First-principles data

compound	symmetry	functional	volume [Å³ per atom]
Al3C	P3	r2SCAN	13.5
CoRh3O6	P-3m1	r²SCAN+U	11.0